Calculated properties

Compound & Space group & Functional & Magnetic moment [μB/atom] \\
\hline
FeSi-type CrGe & - & HSE & 1.74 \\
tetragonal lanthanum manganese aluminum carbide LaMn2Al2C & P4/mmm & HSE & 0.99 \\